r²SCAN gives Ni2Se3 [Cmc21] (remark: the magnetic order is undecided) a magnetization M of 0.0 Bohr magnetons per atom. r2SCAN+U gives Ni2BaO6 [P-31m] a magnetization M of 0.2 Bohr magnetons per atom. r2SCAN+U+rVV10 gives Mn3ZnO2Cl4 [C2] a magnetization M of 0.0 Bohr magnetons per atom. r²SCAN predicts that BaLiAs [P6_3/mmc] has a magnetization M of 0.0 Bohr magnetons per atom.